First-principles data

[SCAN+rVV10] Y4AsSb3 in Cmmm (remark: doubtful: it includes the strain energy of another functional's geometry): energy of formation = -1.4 eV per atom
[OFR2] CaPtGa6 in P4/mmm (remark: doubtful: it includes the strain energy of another functional's geometry): energy of formation = -0.5 eV per atom
[MS1] tantalum platinum selenide (TaPtSe4) in #10 (remark: doubtful: it includes the strain energy of another functional's geometry): energy of formation = -0.4 eV per atom
[AM05] LaYAgAl intermetallic in #99 (remark: doubtful: it includes the strain energy of another functional's geometry): energy of formation = -0.3 eV per atom
[HSE06] hafnium cobalt nickel silicide (Hf3CoNi2Si3) in #156 (remark: doubtful: it includes the strain energy of another functional's geometry): energy of formation = -0.4 eV per atom
[MACE-MPA-0 (machine-learned potential)] Ba2In2O5 in Ima2: energy of formation = -2.2 eV per atom
[SevenNet-l3i5 (machine-learned potential)] paraelectric PbBi2Ta2O9: energy of formation = -2.1 eV per atom
[rev-vdW-DF2] TaHf2S2Se4 in #156: energy of formation = -1.3 eV per atom